First-principles data

silanol-terminated SiO2(101) in the α-cristobalite structure, αOH = 4.9 OH/nm² (single silanols only), reaction O-MoCl4* + N2H4 → O-MoCl3(NHNH2)* + HCl (co-reactant's ligand exchange; following O-H* + MoCl5 → O-MoCl4* + HCl; the grafted Mo is bonded to one O of the surface), 1.63 nm² cell / r2SCAN+rVV10 (remark: this method missed its lab check on barriers; a lower path may exist) / barrier height referenced to the adsorbed state 1.40 eV / apparent activation energy (TS relative to the separated reactants) -0.41 eV / backward barrier from the adsorbed products 0.51 eV